Calculated properties

According to r2SCAN meta-GGA, La2In2Sn in Cmcm has an average Bader charge of La of 1.37 e, an average Bader charge of In of -0.72 e and an average Bader charge of Sn of -1.31 e.

According to r2SCAN meta-GGA, TiPt₅As in P4/mmm has a worst-axis ρ_0λ of 29.5 ×10⁻¹⁶ Ω m².

At the r2SCAN meta-GGA level, Pt₂Zn₁₃ in P1̄ shows a stiffness coefficient c11 of 201 GPa, a stiffness coefficient c12 of 55.7 GPa, a stiffness coefficient c13 of 54.6 GPa, a stiffness coefficient c22 of 137 GPa, a stiffness coefficient c23 of 62.3 GPa and a stiffness coefficient c33 of 190 GPa.

At the r2SCAN meta-GGA level, CaCoIr in Imma shows a bare Drude plasma energy of 4.45 eV, a smallest principal Drude plasma energy ħω_p of 3.65 eV, a lowest plasmon energy of 11.70 eV, a −ε_1/ε_2 at 633 nm of 0.13, a solar absorptance α_s (opaque) of 40 % and a visible transmittance T_vis at a film thickness of 10 nm of 21 %.

According to r²SCAN+rVV10, C9H17NO3 in P21 has a V_zz at the N nucleus of -6.42 ×10²¹ V/m², an asymmetry parameter η of the N EFG tensor of 0.31, a N quadrupolar coupling constant C_Q (absolute value) of 3.17 MHz and a max. NQR freq. (N) of 2.63 MHz.

At the r²SCAN+rVV10 shifted to the HSE06 gap level, C₁₈H₂₁N in P1̄ shows an index of refraction at 17° to the a-axis for a wavelength of 589 nm of 1.66, a c-axis refractive index at 589 nm of 1.76 and a refractive index at 589 nm for light polarized at 32° to b of 1.79.

According to r2SCAN meta-GGA, Sc₈CoAl₂ in Immm has a V_zz at the Co nucleus of 5.58 ×10²¹ V/m², an asymmetry parameter η of the Co EFG tensor of 0.70, a Co quadrupolar coupling constant C_Q (absolute value) of 56.7 MHz, a max. NQR freq. (Co) of 11.5 MHz, a V_zz at the Al nucleus of -0.80 ×10²¹ V/m² and an asymmetry parameter η of the Al EFG tensor of 0.38.

According to HSE06 hybrid DFT, CsKMoO₄ in P2₁/m has a calculated E_g (direct) of 6.15 eV and a calculated E_g^SOC of 6.15 eV.

At the r2SCAN meta-GGA level, Cu6GaO8Br in Fm-3m shows a heat of formation of -0.93 eV per atom.

At the r2SCAN meta-GGA level, RbNaHfF₆ in P3̄1c shows a Na quadrupolar coupling constant C_Q (absolute value) of 1.05 MHz, a max. NQR freq. (Na) of 0.525 MHz, a V_zz at the Hf nucleus of 4.74 ×10²¹ V/m², an asymmetry parameter η of the Hf EFG tensor of 0.00, a Hf quadrupolar coupling constant C_Q (absolute value) of 387 MHz and a max. NQR freq. (Hf) of 82.8 MHz.

According to r²SCAN + SOC, LaHIBr in R3m has a r²SCAN bandgap including SOC of 3.45 eV.

At the r2SCAN meta-GGA level, V₄Ru₃Pt₂ in C2/m shows a 3d orbital population per V atom (occupied states) of 3.8, a barycentre of the filled part of the V 3d band referenced to the Fermi energy of -2.07 eV, a 4d orbital population per Ru atom (occupied states) of 7.3, a barycentre of the filled part of the Ru 4d band referenced to the Fermi energy of -2.75 eV, a 5d orbital population per Pt atom (occupied states) of 8.8 and a barycentre of the filled part of the Pt 5d band referenced to the Fermi energy of -4.36 eV.